r²SCAN shifted to the HSE06 gap predicts that Li₁₀Mg₄O₉ (P4₂/nmc, #137) has an onset of direct absorption at 1 per μm of 5.61 eV, a theoretical onset above band gap of 0.01 eV, an onset of direct absorption at 10 per μm of 6.36 eV, a direct absorption at 589 nm of 0.00 per μm and an efficiency of an ideal solar cell 0.5 μm thick by direct absorption of 0.0 %. DFT (r2SCAN) predicts that SrZnIn (P-6m2) has a reflectance (450 nm) of 34 %, a reflectance (550 nm) of 54 %, a reflectance (633 nm) of 67 % and a reflectance (650 nm) of 69 %.